Calculated properties

Ti on Hf's site next to interstitial O in HfO2 [Pca21] (in its lowest form at each charge) was studied in hybrid DFT (HSE06) (remark: not checked against measurements), where its change in formation energy at a hydrostatic volume change of -1.5% (charge +2, Fermi level at the valence band top) equals 54 meV, its change in formation energy at a hydrostatic volume change of +1.5% (charge +2, Fermi level at the valence band top) equals -73 meV, its change in formation energy at -2% biaxial strain in the (001) plane (charge +2, Fermi level at the valence band top) equals 121 meV, its change in formation energy at +2% biaxial strain in the (001) plane (charge +2, Fermi level at the valence band top) equals -188 meV, its change in formation energy at -1% strain under uniaxial stress along [100] (charge +2, Fermi level at the valence band top) equals 60 meV and its change in formation energy at +1% strain under uniaxial stress along [100] (charge +2, Fermi level at the valence band top) equals -69 meV.

Interstitial Si in 3C-SiC [F-43m] (in its lowest form at each charge) was studied in hybrid DFT (HSE06) (remark: not checked against measurements), where its change in formation energy at a hydrostatic volume change of -1.5% (charge +4, Fermi level at the valence band top) equals 212 meV, its change in formation energy at a hydrostatic volume change of +1.5% (charge +4, Fermi level at the valence band top) equals -205 meV, its change in formation energy at -2% biaxial strain in the (001) plane in the most favourable orientation (charge +4, Fermi level at the valence band top) equals 725 meV, its change in formation energy at +2% biaxial strain in the (001) plane in the most favourable orientation (charge +4, Fermi level at the valence band top) equals 249 meV, its change in formation energy at -1% strain under uniaxial stress along [110] in the most favourable orientation (charge +4, Fermi level at the valence band top) equals 375 meV and its change in formation energy at +1% strain under uniaxial stress along [110] in the most favourable orientation (charge +4, Fermi level at the valence band top) equals 64 meV.

Silver replacing aluminum (Ag_Al) in wurtzite AlN [P6₃mc] (global-minimum configuration found for each charge state) was studied in hybrid DFT (HSE06) (remark: not checked against measurements), where its change in formation energy at a hydrostatic volume change of -1.5% (charge -2, Fermi level at the valence band top) equals 222 meV, its change in formation energy at a hydrostatic volume change of +1.5% (charge -2, Fermi level at the valence band top) equals -222 meV, its change in formation energy at -2% biaxial strain in the (001) plane (charge -2, Fermi level at the valence band top) equals 773 meV, its change in formation energy at +2% biaxial strain in the (001) plane (charge -2, Fermi level at the valence band top) equals -860 meV, its change in formation energy at -1% strain under uniaxial stress along [100] in the most favourable orientation (charge -2, Fermi level at the valence band top) equals 149 meV and its change in formation energy at +1% strain under uniaxial stress along [100] in the most favourable orientation (charge -2, Fermi level at the valence band top) equals -156 meV.

In on Si's site next to interstitial Cu in diamond cubic Si [Fd-3m] (in its lowest form at each charge) was studied in hybrid DFT (HSE06), where its change in formation energy at a hydrostatic volume change of -1.5% (charge 0) equals 161 meV, its change in formation energy at a hydrostatic volume change of +1.5% (charge 0) equals -156 meV, its change in formation energy at -2% biaxial strain in the (001) plane in the most favourable orientation (charge 0) equals 248 meV, its change in formation energy at +2% biaxial strain in the (001) plane in the most favourable orientation (charge 0) equals -278 meV, its change in formation energy at -1% strain under uniaxial stress along [110] in the most favourable orientation (charge 0) equals 55 meV and its change in formation energy at +1% strain under uniaxial stress along [110] in the most favourable orientation (charge 0) equals -65 meV.